[PET-MAD-S 1.6 (machine-learned potential)] PbHg2MgTeS3 (P1, no. 1) (remark: doubtful: the cell and its end members may not have kept one structure): energy of mixing from PbHg2MgTe4 and PbHg2MgS4 in the I-4 structure = -11.63 meV/atom